Calculated properties

When the gas-phase dissociative ionization e⁻ + Ir(MeCp)(CO) → Ir(MeCp)⁺ + CO + 2 e⁻ is calculated with B2GP-PLYP-D3(BJ)//ωB97X-D3(BJ) (remark: not checked against measurements; a ground state's spin is unsure), the thermochemical reaction threshold ΔE(0 K) is 9.28 eV.

We ran r2SCAN on HSE06 geometries on Fe on Ga's site in beta-Ga2O3 (C2/m) (charge 0, spin 5/2, on the Ga site with 6 O at a mean 2.00 Å, about Cs symmetry, nucleus: Ga with 4 O at 1.83 to 1.86 Å, 3.34 Å from the atom with the most spin, mean of 2 alike) and found that its ⁶⁹Ga quadrupole coupling constant is 15.6 MHz and its local spin population from Voronoi analysis is 0.006 electrons.

We ran LAK on r2SCAN geometries on a Ga atom (bonded to 5 O at 1.82 to 2.15 Å) in InGaZnO<sub>4</sub> quenched into the amorphous state at 270 K ps⁻¹ (non-defective cell, melt-quench realization 6) (remark: such values missed their lab check; a learned potential made the glass) and found that its ⁷¹Ga quadrupole coupling constant (C_Q) is -17.6 MHz.

We ran r2SCAN ΔSCF on an O atom (neighbours Zn at 1.96 Å (which has 4 O), In at 2.07 Å (4 O), In at 2.12 Å (6 O), Zn at 2.49 Å (4 O); 2.58 Å from the defect) at interstitial H (charge -1; as H on metal; nearest metals Zn at 1.7 Å, Zn at 1.8 Å, In at 2.1 Å, Zn at 3.1 Å and Zn at 3.7 Å) in amorphous InZnO_x (In/Zn = 1/2) (remark: not checked against measurements; a learned potential made the glass; usually not the lowest form at this charge; without the cell's charged background, about 0.2 eV higher per unit of positive charge) and found that its O 1s binding energy relative to the average for oxygen in the defect-free film is -0.14 eV.

We ran r2SCAN-D4//PBE0-D3(BJ) on the gas-phase reaction V(NEt2)4 → V(NHEt)(NEt2)3 + C2H4 (remark: not checked against measurements) and found that its one-step activation enthalpy at 298 K is 247.7 kJ/mol.

We ran DD-r2SCAN on Ga on the Si site (GaSi) in α-quartz SiO<sub>2</sub> (overall spin moment 1 μB when the defect charge is 0, 0 μB when it is -1) and found that its mass-weighted atomic displacement between the relaxed 0 and -1 charge states is 2.77 amu^½ Å and its max. atomic displacement, 0/-1 is 0.23 Å.

We ran r2SCAN+rVV10 on the reaction Si-N + H2S → Si-SH + H-N of one molecule with one Si-N bond in hydrogenated amorphous silicon carbon nitride (SiCN:H) with 39 at.% H (model composition Si<sub>36</sub>N<sub>22</sub>C<sub>28</sub>H<sub>54</sub>) (at one 1.79 Å bond picked for a low product, with the attacked Si bonded to 4 N, and the leaving N to 3 Si at angles of 112° and 127° to the bond, with the molecule beside it, before it reacts) (remark: the glass is a bond-switching model) and found that its Si···N separation of the attacked centre and the leaving atom is 1.79 Å, its Si···S separation of the attacked centre and the guest molecule's S is 3.80 Å, its S–H distance (S from the molecule, H the transferred atom) is 1.34 Å and its N(leaving)–H(transferred) distance is 4.97 Å.

When C on Zr's site in ZrO2 (Pca21) (with the pure elements as reservoirs) is calculated with r2SCAN with HSE06 band edges (remark: not checked against measurements), the formation energy for E<sub>F</sub> in the middle of the band gap is 9.10 eV and the q minimizing the formation energy E<sub>f</sub>(q) at E<sub>F</sub> = E<sub>g</sub>/2 above the VBM is 0.00 e.